{"compound": "monoclinic ordered ZrMoSi0.5Ge0.5", "space_group": "P21/m, #11", "method": "GGA-PBEsol", "V/N [A^3/atom]": 17}
{"compound": "tetragonal Ni2CoPt12", "space_group": "I4/m, #87", "method": "GGA-PBEsol", "formation enthalpy [eV/atom]": 0.0}